[HISS] Li10SiP2Se12 [P4_2mc], +1% uniaxial strain along [100], other dimensions held: computed bandgap energy = 2.89 eV